First-principles data

We ran RPBE//rev-vdW-DF2 on *CCHCHCHCHC + *O → *CCHCHCHCC + *OH on Ir(111) (remark: not checked against measurements) and found that its reaction energy (each species adsorbed separately) is 0.32 eV.